Simulation summary

η-AuSn4 (space group Ccce)
functional: LAK
remark: doubtful
near-Fermi-level density of states (DOS, window half-width ≈ 0.2 eV): 0.365 states/eV per atom

Cu3Zn2Al5 (space group Cm)
functional: DFT (PBEsol)
near-Fermi-level density of states (DOS, window half-width ≈ 0.2 eV): 0.269 states/eV per atom

LaAuCoGe$_2$ (space group I-4m2, no. 119)
functional: DFT (LDA)
near-Fermi-level density of states (DOS, window half-width ≈ 0.2 eV): 0.730 states/eV per atom
spin polarisation in the vicinity of the Fermi level: -47.60 %
maximum site-projected spin moment: 1.144 μ_B

MnZn (space group Pm-3m, no. 221)
functional: DFT (PBE)
remark: not the ground state
near-Fermi-level density of states (DOS, window half-width ≈ 0.2 eV): 0.561 states/eV per atom
mean carrier speed at the Fermi energy: 3.229 10⁵ m/s
spin polarisation in the vicinity of the Fermi level: -3.72 %
elastic constant C$_{11}$: 93.29 GPa
elastic constant C$_{12}$: 111.2 GPa
elastic constant C$_{44}$: 107.5 GPa

NbZrSnO$_6$ (space group P3m1, no. 156)
functional: MS2
near-Fermi-level density of states (DOS, window half-width ≈ 0.2 eV): 0.288 states/eV per atom

PtAuZn$_2$Ge$_2$ (space group R3m, no. 160)
functional: DFT (r2SCAN)
near-Fermi-level density of states (DOS, window half-width ≈ 0.2 eV): 0.363 states/eV per atom

Sr$_2$SnMnO$_6$ (space group P4/mmm, no. 123)
functional: DFT (PBEsol)
remark: not the ground state; doubtful
near-Fermi-level density of states (DOS, window half-width ≈ 0.2 eV): 0.184 states/eV per atom
spin polarisation in the vicinity of the Fermi level: 83.87 %

WTiTe$_4$, isolated sheet
functional: revPBE
near-Fermi-level density of states (DOS, window half-width ≈ 0.2 eV): 0.681 states/eV per atom

ScNbGa$_2$ (space group Pmm2, no. 25)
functional: DFT (PBEsol)
near-Fermi-level density of states (DOS, window half-width ≈ 0.2 eV): 0.700 states/eV per atom
mean carrier speed at the Fermi energy: 3.050 10⁵ m/s

In$_3$AlNSb$_3$ (space group Pmm2, no. 25), +0.5% isotropic strain within the (001) plane
functional: DFT (PBE)
near-Fermi-level density of states (DOS, window half-width ≈ 0.2 eV): 0.195 states/eV per atom
strain energy: 0.238 meV/atom
avg. in-plane stress (+ = tension): 0.312 GPa

Ge3SiC2 (space group P3m1), at 8 GPa
functional: DFT (r2SCAN)
near-Fermi-level density of states (DOS, window half-width ≈ 0.2 eV): 0.204 states/eV per atom

HfMo3N4 (space group P2/m), +2.25% shear strain between [001] and [010]
functional: DFT (r2SCAN)
near-Fermi-level density of states (DOS, window half-width ≈ 0.2 eV): 0.425 states/eV per atom
strain energy: 3.990 meV/atom
τ: 5.425 GPa